Simulation summary

harmonic transition-state theory on rev-vdW-DF2 predicts that the reaction Mo(C6H6)2* → Mo(cyclo[CCHCHCHCHCH])(C6H6)* + H* on Si-terminated tetragonal MoSi2(112) precovered with 1.2 C6H6 per nm² (1.65 nm² cell) (remark: this method missed its lab check on clean surfaces' barriers; an adsorbed state may be short-lived; may be too fast, as any rise to the separated fragments isn't counted) has a lg(k_fwd/s⁻¹) at 200 °C of 0.8, a lg(k_fwd/s⁻¹) at 300 °C of 2.7 and a lg(k_fwd/s⁻¹) at 400 °C of 4.1. r2SCAN+rVV10 with PBEsol's Born charges and ε∞ gives Ruddlesden-Popper Sr₅Ti₄O₁₃ with 4 Sr replaced by Ba per 2 formula units (lowest arrangement found, stress-free, space group Fmm2, the ideal Ruddlesden-Popper cell's axes a ≤ b, single domain at 0 K and fixed strain) (remark: this method missed its lab check; functionals disagree on how polar it is; the cell is polar, so this may be a frozen ferroelectric's response) a smallest principal component of the static permittivity tensor of 57.3, an intermediate principal static relative permittivity of 180 and a largest principal zero-frequency dielectric constant of 255. LAK on r2SCAN geometries gives a Zn atom (bonded to 5 O; to 4 O without the defect; 2.64 Å from the defect) at interstitial H (charge +1; as a hydroxyl; nearest metals Zn at 2.4 Å, Ga at 2.4 Å, Ga at 2.5 Å, Zn at 2.6 Å and Ga at 2.7 Å) in a-GaZnO (Ga:Zn = 2:1) (remark: such values missed their lab check; a learned potential made the glass) a QCC C_Q for Zn-67 of -28.4 MHz. r2SCAN-D4/SMD//B3LYP-D4 with no outer waters predicts that the aqueous conversion of [Ba(C2H6O7P2)(H2O)7] (tricapped trigonal prismatic, singlet, ligand bound by 2 phosphoryl O, protonated at alcohol O and phosphoryl O ×2) to [Ba(C2H6O7P2)(H2O)6] (capped square antiprismatic, singlet, ligand bound by 1 alcohol OH and 2 phosphoryl O, protonated at coordinated alcohol O and phosphoryl O ×2) (balanced by liquid water; ligand, in any protonation state: 1-hydroxyethane-1,1-diphosphonate) (remark: not checked against measurements) has a standard Gibbs energy change at 25 °C of -1.7 kJ mol⁻¹. rev-vdW-DF2 predicts that the surface reaction Hf(HBr)NBr₃_ads → HfNBr₃_ads + HBr_ads at the Hf/N-terminated (100) surface of HfN (remark: this method missed its lab check; freeing the products takes more than this barrier; only an estimate, as no saddle converged; a reactant or product has no intact minimum) has an activation energy from the adsorbed reactant of 0.22 eV. LDA + Landauer transport predicts that Mo on the Ni site at the (101) twin boundary in MnP-type NiSi (0.99 solute atoms per nm²) (remark: the same calculation in r2SCAN missed its lab check on pure metals' clean boundaries; a lower structure may exist; what a magnetic solute adds depends strongly on the functional; the functionals differ on the solute's moment; may not be converged; its magnetic state is unsure) has a solute-induced increase in specific grain boundary resistance of 0.12 fΩ m², a specific resistance of 1.70 fΩ m², a mean electron reflection probability of 51.9 % and a specific Landauer conductance (per unit area) of 0.3055 ×10¹⁵ S/m². HSE06 hybrid DFT predicts that a Ga atom (bonded to 5 O at 1.84 to 2.07 Å; 2.3 Å from the defect's centre; 6.9 Å into the β-Ga2O3 from the other interface) at an O vacancy (charge +2; 6.0 Å into the β-Ga2O3 from the interface) in a stack of β-phase Ga₂O₃(2̄01) with an amorphous Al₂O₃ overlayer (remark: one small model of the interface; the glass has partly ordered) has a ground-state IAO charge of Ga of 1.14 e. r2SCAN meta-GGA predicts that Al_Cd-doped wurtzite CdS (P63mc, 2.78% of Cd sites, 5.5×10²⁰ cm⁻³) (periodic array of neutral dopants, at the undoped r2SCAN+rVV10 lattice, no spin-orbit coupling) (remark: not checked against measurements) has a free-electron density normalized to the dopant density (n/N_dop) of 1. RPBE on r2SCAN+rVV10 geometries predicts that a capacitor stack at 0 V (film: wurtzite Al₀.₇₅Y₀.₂₅N (0001), both electrodes: Zr (0001)) (8 cation planes thick, ordered alloy with zigzag chains of the rarer cation, hcp Zr strained to fit the film, single domain) (remark: not checked against measurements; an interface reacted; a band edge is near the Fermi level in r2SCAN+rVV10, so carriers may spill into the film) has an out-of-plane electric field E_film (negative if opposed to the polarization P) of 6.2 MV/cm. r2SCAN+rVV10 predicts that the etch step *TiCl + HCl(g) → *TiCl-Cl + H (on 1 O) (HCl splitting its H-Cl bond; once the site has reacted with 1 HCl) on bare anatase TiO2(001) (1.28 nm² cell) (remark: not checked against measurements; the surface is metastable, as it has a lower form) has a binding energy of the reactant on the surface before reaction (negative if bound) of -0.38 eV. HSE06 hybrid DFT gives interstitial Ca in diamond cubic Si (Fd-3m) (charge 0, spin 1, about C3v symmetry, nucleus: Si with 4 Si at 2.35 to 2.36 Å, 5.97 Å from the atom with the most spin, mean of 6 alike) (remark: probably depends on the cell's size; the isotropic part lacks core polarization) a ²⁹Si isotropic hyperfine coupling constant of -10.4 MHz and a ²⁹Si anisotropic HFCC A_aniso (A∥ = A_iso + 2A_aniso) of -0.20 MHz. DD-r2SCAN predicts that Mg on Si's site next to Ti on Si's site in β-Si3N4 (P63/m) (net spin 1 μB at charge -1 and 0 μB at charge -2) has a configuration coordinate displacement ΔQ for the -1/-2 transition of 1.09 amu^½ Å and a max. atomic displacement, -1/-2 of 0.10 Å.